Simulation summary

compound; system; method; B–O(carboxyl) bond length [angstrom]; boron–hydroxide bond length [angstrom]; bond length R(B–OH₂) [angstrom]
water-solvated [B(C3H3O4)(OH)2(H2O)] complex; "tetrahedral, singlet, ligand bound by 1 carboxyl O, protonated at carboxyl O; ligand, in any protonation state: malonate"; B3LYP-D4/C-PCM with no outer waters; 1.490; 1.403; 1.686